Simulation summary

W3Zr (Immm) by PBEsol → lowest Γ-point phonon frequency excluding acoustic modes (imaginary reported as negative) 138.1 1/cm